Calculated properties

According to DFT (r2SCAN), the ScBC (11-20) surface in P6₃/mmc, hexagonal (film thickness 7.3 Å) has a mean distance to the nearest neighbour of 1.903 Å, a distance between the film's outermost nuclei of 6.389 Å and a shortest distance between two atoms of 1.584 Å.
At the DFT-PBEsol level, ZrV₂ in I4₁/amd, tetragonal (-1.2% biaxial strain in the (001) plane) shows a density of states within about 0.4 eV of the Fermi level of 1.752 states/eV per atom.
At the PBE+D3(BJ) level, the InGaAl₂O₆ (10-10) surface in P-3m1, trigonal (film thickness 11.0 Å) shows an ionization energy of 6.01 eV.
At the DFT-PBEsol level, the FeIr₃ (111) surface in Pm-3m, cubic (film thickness 6.5 Å) (remark: doubtful) shows a work function of 5.40 eV.
According to DFT-PBEsol, the NiCu₅ (010) surface in C2/m, monoclinic (film thickness 15.1 Å) has a mean distance to the nearest neighbour of 2.477 Å, a distance between the film's outermost nuclei of 13.70 Å and a shortest distance between two atoms of 2.439 Å.
At the DFT-PBEsol level, the CoNiGeSi (010) surface in P2₁/m, monoclinic (film thickness 8.1 Å) shows a work function of 4.66 eV.
At the DFT-PBE level, the BaWO₄ (110) surface in I4₁/amd, tetragonal (film thickness 8.5 Å) shows a computed smallest direct gap of 4.217 eV.
According to DFT-PBEsol, the NiPdSi₂ (100) surface in Pmn2₁, orthorhombic (film thickness 6.8 Å) has a density of states within about 0.2 eV of the Fermi level of 0.394 states/eV per atom.
At the DFT-PBE level, CsK₂RbI₂Br₂ in I-4m2, tetragonal shows a mean electronic relative permittivity of 2.604, a long-wavelength refractive index (mean over directions) of 1.614 and a birefringence (extraordinary less ordinary index) of -0.006.
According to DFT-PBE, the (010) surface of Ni2GeSi in Pmn21 (16.0 Å film) has a surface energy of 1.64 J/m2.
According to LAK, GeSiO₄ in Cmmm, orthorhombic (remark: doubtful: it includes the strain energy of another functional's geometry) has an energy of formation of -2.35 eV/atom.
According to PBEsol+D3(BJ), the In₃Al₂P₄As (11-20) surface in R3m, rhombohedral (film thickness 8.1 Å) has an ionization energy of 5.26 eV.
According to PET-OMat-S+D3(BJ) (machine-learned potential), YCl3 in P63/m has a highest zone-centre vibration of the computed cell of 271.0 cm⁻¹.
According to r2SCAN+rVV10, a neutral Co-on-Ni antisite (site 2 of 2) in CoNi4Si10 in Immm (30-atom cell) has a density of states within about 0.4 eV of the Fermi level of 0.145 states/eV per atom.
At the AM05 level, CuZnO₂ in P3m1, trigonal (remark: doubtful: it includes the strain energy of another functional's geometry) shows an energy of formation of -0.82 eV/atom.
According to DFT-PBEsol, Fe₅Co₂ in C2/m, monoclinic has a largest spin moment on one atom of 2.570 μB.